crystal, space group, method, formation energy [eV per atom]
KBa3BiO6, "R-3c, #167", r²SCAN, -2.25
Ti12PtSn3, Pmmm, r²SCAN, -0.42
CaEuNCl, R3m, r²SCAN, -1.80
Ga4GeSb2Se, "I-42m, #121", r2SCAN+rVV10, -0.25